Calculated properties

Q: What does HSE06 on r2SCAN geometries give for an O atom (bonded to 3 Ga and 1 Zn; to 2 Ga and 1 Zn without the defect; 3.14 Å from the defect) at an O vacancy holding one H (charge -1; as H on metal; the missing O was bonded to 1 In, 2 Ga and 1 Zn; nearest metals Zn at 1.6 Å, Ga at 2.0 Å, Ga at 2.1 Å, In at 2.5 Å and Ga at 2.9 Å) in amorphous In-Ga-Zn oxide (In:Ga:Zn = 2:3:1) (remark: such values missed their lab check; a learned potential made the glass; it may ionize in a larger cell; metals trap two of the electrons, and in HSE06 such forms are almost never as stable as charge +1)?
A: The quadrupole coupling C_Q of ¹⁷O is -2.71 MHz.

Task: estimate the r2SCAN on HSE06 geometries result for a niobium atom occupying an aluminum lattice site (Nb_Al) in corundum (Al2O3) (charge 0, spin 1, about C3 symmetry, nucleus: Al with 6 O at 1.84 to 1.98 Å, 3.57 Å from the atom with the most spin, mean of 3 alike) (remark: the sign means little, as η is near 1).
Answer: quadrupole coupling eQVzz/h of ²⁷Al 2.28 MHz

Q: What does r2SCAN on r2SCAN+rVV10 geometries give for a Hf atom (in a molecule with no bond to the surface; bonded to 4 I) of intact adsorbed HfI4 on Ru(0001), with a full layer of H in fcc hollows (coverage 0.99 per nm²) (remark: a charge-transfer final state, so the main line may lie higher)?
A: The Bader charge of Hf (with the core hole, counting its charge) is 1.55 e and the adsorbate's gain of Bader electrons with the core hole (which overstates the charge transfer) is 0.85.

Task: estimate the ωB97X-D3(BJ) result for the gas-phase addition W((CH3)3CN)2(N(CH3)2)2 + H2 → WH((CH3)3CNH)((CH3)3CN)(N(CH3)2)2.
Answer: H-H distance (broken bond, in the product) 3.20 Å, H-H Mayer bond order (broken bond, in the product) 0.00, W-H distance (new bond in the product) 1.72 Å, W-H Mayer bond order (new bond in the product) 0.93, H-N distance (new bond in the product) 1.01 Å and H-N Mayer bond order (new bond in the product) 0.92

Q: What does DFT (r2SCAN) give for As on Si's site at the threading edge (a-type) dislocation in SiC [P63mc] (4H polytype, Burgers vector 1/3⟨11-20⟩, line along [0001], glide plane (1-100), lowest core structure found, one defect per 10.1 Å of line) (remark: this method missed its lab check in Si; may not be converged with the cell's size; a better reconstructed core would probably bind less)?
A: The binding energy to the dislocation (positive if they attract, Fermi level 0.69 eV above the valence band) is 1.25 eV and the binding energy to the dislocation (positive if they attract, Fermi level 1.38 eV above the valence band) is 2.02 eV.

Q: What does PBEsol on HSE06 geometries give for B on Si's site next to Si on Hf's site in HfSiO4 [I41/amd] (charge -2, spin 1/2, about Cs symmetry, nucleus: Hf with 8 O at 2.10 to 2.32 Å, 3.34 Å from the atom with the most spin, mean of 2 alike)?
A: The net spin on the atom (in its Voronoi cell) is 0.004 electrons.

Q: What does r2SCAN on r2SCAN+rVV10 geometries give for the reaction Se-Se + HF → Se-F + H-Se of one molecule with one Se-Se bond in amorphous-phase As2Se3 (at one 2.35 Å bond picked for a low transition state, for a low product and as typical, with the attacked Se bonded to 1 Se and 1 As, and the leaving Se to 1 Se and 1 As at an angle of 101° to the bond) (remark: barely checked against measurements; a learned potential made the glass; other bonds change too; probably about 0.2 eV too low, to judge by coupled cluster on molecules; the highest of 2 saddles; the attacked bond doesn't fully break)?
A: The transition-state energy (relative to the free gas and the empty glass) is 1.79 eV and the activation barrier (from the molecule's lowest state beside the bond) is 1.95 eV.

Q: What does DFT (r2SCAN) give for the carbon–hydrogen complex (C_N–H_i) in beta-Si3N4 (on N bonded to 3 Si at 1.74 Å on average, magnetization 1 μB per cell at charge -1 and 0 μB per cell at charge -2, not the lowest-energy form at charge -1) (remark: one charge is never the lowest (negative U); the pair isn't bound at some charges; one vibration describes it poorly; such values missed their lab check)?
A: The Huang Rhys factor (charge -1, from the geometry of charge -2) is 8.1, the effective phonon energy (charge -1, along the -1/-2 configuration coordinate) is 191 meV, the Huang Rhys factor (charge -2, from the geometry of charge -1) is 20, the effective phonon energy (charge -2, along the -1/-2 configuration coordinate) is 153 meV and the emission width at 0 K (hole capture at charge -2) is 0.54 eV.